Au2PdInSn4 (P2/m) (+1.5% biaxial strain in the (001) plane, other dimensions held) was studied in WC, where its density of states within about 0.2 eV of the Fermi level equals 0.440 states/eV per atom.

Pb₅SnSi₂ (P3m1) (at 6 GPa) was studied in DFT (r2SCAN), where its density of states within about 0.2 eV of the Fermi level equals 0.156 states/eV per atom.

Within revPBE, TlSbPBr (R3m) is found to have a density of states within about 0.2 eV of the Fermi level of 0.110 states/eV per atom.

Within DFT (PBE), ordered InAs₀.₂₅Sb₀.₇₅ (P3m1) (remark: doubtful) is found to have a density of states within about 0.2 eV of the Fermi level of 0.042 states/eV per atom.

PbMg (P4/mmm) (+3.6% equibiaxial strain in (001)) was studied in DFT (PBE), where its density of states within about 0.2 eV of the Fermi level equals 0.454 states/eV per atom, its mean Fermi velocity equals 11.91 10⁵ m/s and its mean in-plane stress, positive in tension equals 0.832 GPa.

Within LDA (VWN), ordered Ni₂Ge₀.₅Sn₀.₅ (P-6m2) is found to have a density of states within about 0.2 eV of the Fermi level of 0.628 states/eV per atom.

CoNiCuAl3 (Amm2) was studied in DFT (PBEsol), where its density of states within about 0.2 eV of the Fermi level equals 0.441 states/eV per atom.

Within DFT (LDA), PbSiGe₂ (R3m) (constrained to the SnSiGe₂ lattice) is found to have a density of states within about 0.2 eV of the Fermi level of 0.082 states/eV per atom.

Within DFT (PBE), a sheet of GeSe2 (+0.8% biaxial strain in its plane) (remark: doubtful) is found to have a density of states within about 0.2 eV of the Fermi level of 0.266 states/eV per atom.

MoW₆Ta (R-3m) (+2.25% shear deformation between [0001] and [1-100]) was studied in DFT (r2SCAN), where its density of states within about 0.2 eV of the Fermi level equals 0.350 states/eV per atom, its energy relative to the unstrained cell equals 4.115 meV/atom and its shear stress equals 3.599 GPa.

AlB2-type hafnium diboride (P6/mmm) (-1.5% uniaxial strain parallel to [0001]) was studied in DFT (PBEsol), where its density of states within about 0.2 eV of the Fermi level equals 0.093 states/eV per atom, its energy relative to the unstrained cell equals 3.033 meV/atom and its uniaxial stress, positive in tension equals -6.499 GPa.

Co₆ZrHfB (P4mm) (biaxially strained by -3.6% in the (100) plane, cell otherwise fixed) was studied in DFT (PBE), where its density of states within about 0.2 eV of the Fermi level equals 0.697 states/eV per atom, its spin polarisation near the Fermi level equals -44.40 %, its largest spin moment on one atom equals 0.724 μB, its energy relative to the unstrained cell equals 49.48 meV/atom and its mean in-plane stress, positive in tension equals -19.92 GPa.

Within PBE+D3(BJ), ScVBr6 (P-31m) (on the lattice of ScVCl6) is found to have a density of states within about 0.2 eV of the Fermi level of 0.663 states/eV per atom, a spin polarisation near the Fermi level of 100 % and a largest spin moment on one atom of 1.687 μB.

Within SCAN, ZrN (Fm-3m) (on the lattice of NbN) is found to have a density of states within about 0.2 eV of the Fermi level of 0.288 states/eV per atom.

Within AM05, Cu₂PI (R-3m) (constrained to the Mn₂PI lattice) is found to have a density of states within about 0.2 eV of the Fermi level of 0.526 states/eV per atom and a mean Fermi velocity of 6.611 10⁵ m/s.

In₅NAs₄ (R3m) was studied in DFT (PBE), where its density of states within about 0.2 eV of the Fermi level equals 0.100 states/eV per atom.